First-principles data

CoNiVSi3 [I212121] by r2SCAN+rVV10 (remark: doubtful: the gap is so narrow that the bands may be inverted) => reciprocal of the direction-averaged inverse hole effective mass 0.413 m_e
AgAuCl4Zn [I-4] by DFT-PBEsol => reciprocal of the direction-averaged inverse hole effective mass 1.153 m_e, maximum phonon frequency at Γ (simulation cell) 284.6 cm⁻¹
LiAlSnS4 [I-4] by HISS (remark: doubtful) => reciprocal of the direction-averaged inverse hole effective mass 1.681 m_e
Li2ZrGeN2O2 [Pmm2] by r2SCAN+D3(BJ) (remark: doubtful) => reciprocal of the direction-averaged inverse hole effective mass 0.787 m_e
HgMg3SeTe3 [P3m1] by DFT-r2SCAN => reciprocal of the direction-averaged inverse hole effective mass 0.271 m_e
O8SbVY2 [I-4m2] by DFT-PBEsol => reciprocal of the direction-averaged inverse hole effective mass 4.266 m_e, G_Hill 48.54 GPa, Hill Young's modulus E_H 129.9 GPa, elastic constant C11 227.3 GPa, elastic constant C12 58.73 GPa
CdCl2FrI [P4/mmm] by LAK => reciprocal of the direction-averaged inverse hole effective mass 1.074 m_e
LiCuGa2Se4 [I-4] by DFT-PBEsol => reciprocal of the direction-averaged inverse hole effective mass 0.328 m_e, G_Hill 23.24 GPa, Hill Young's modulus E_H 60.89 GPa, elastic constant C11 72.56 GPa, elastic constant C12 42.36 GPa
BrI2KSn [P21/m] by DFT (LDA) => reciprocal of the direction-averaged inverse hole effective mass 0.703 m_e
MgCd3S2Se2 [R3m] by r2SCAN+SOC => reciprocal of the direction-averaged inverse hole effective mass 0.509 m_e
Hf3S5Se [R3] by optPBE-vdW => reciprocal of the direction-averaged inverse hole effective mass 0.800 m_e
F6KLaSn [P3] by DFT-PBEsol => reciprocal of the direction-averaged inverse hole effective mass 2.403 m_e, G_Hill 21.09 GPa, Hill Young's modulus E_H 55.70 GPa, elastic constant C11 73.32 GPa, elastic constant C12 40.33 GPa